Calculated properties

InPdMg2 (P4/mmm) by PET-OMat-S (machine-learned potential) -> Hill shear modulus 16.92 GPa, VRH-averaged elastic modulus E 46.55 GPa, ν (Hill average) 0.375, longitudinal acoustic velocity (polycrystalline average) 3.788 km/s, transverse elastic wave velocity in the polycrystal 1.692 km/s, Debye temperature derived from elastic moduli 213.1 K
Pd2Te2SeS (Pm) by HSE06 (remark: doubtful: it includes the strain energy of another functional's geometry) -> E_form -0.31 eV per atom
Sn3TiSe8 (P2/m), +2.4% strain applied along the [100] axis by rVV10 -> mean atomic volume 26.2 Å³/atom
InNb4B2P (P-6m2) by GGA-PBEsol (remark: doubtful) -> electrical resistivity at 300 K 37.7 μΩ-cm
LaY (P-3m1) by LDA (VWN) (remark: doubtful) -> mean density of states in a window of roughly ±0.2 eV centred on E_F 2.021 states/eV per atom, ⟨v_F⟩ 1.904 10⁵ m/s
AuNa4I2Cl (P2/m) by r²SCAN -> average electron effective mass 0.38 mₑ
ordered Ga0.75Al0.25Sb (P-43m), at a pressure of 8 GPa by r²SCAN (remark: doubtful: the differences between the cells may be largely numerical noise or rounding) -> minimum optical phonon frequency ω_min at the Γ point (imaginary modes negative) 52.21 cm⁻¹
Sc2Pb (P63/mmc) by HSE06 -> calculated energy gap 0.00 eV
Sc2SbSe (P4/mmm) by HSE06 -> mean atomic volume 22.8 Å³/atom
SnHg7 (Fm-3m) by LDA -> bulk modulus B 54 GPa
CsRbTe (F-43m) by GGA-PBEsol -> Hill shear modulus 4.72 GPa, VRH-averaged elastic modulus E 12.51 GPa, ΔE relative to P4/nmm 6.01 meV atom⁻¹, ν (Hill average) 0.326, longitudinal acoustic velocity (polycrystalline average) 2.261 km/s
ordered Hf0.25Zr0.75O2 (P2/m) by optB86b-vdW -> m_h* (harmonic average over directions) 1.985 mₑ
Ti2Ta2GeSi (P4mm) by HSE06 -> bulk modulus B 185 GPa
LuAl2LaO6 (P3m1) by MACE-MPA-0 (machine-learned potential) (remark: doubtful: the cell is unstable against strain in DFT) -> bulk modulus B 77 GPa
Ti2HfSi6 (C222) by HSEsol -> mean density of states in a window of roughly ±0.2 eV centred on E_F 0.308 states/eV per atom
ZnSrC2O6 (R-3), +1.5% (10-10) biaxial strain by WC -> mean atomic volume 11.7 Å³/atom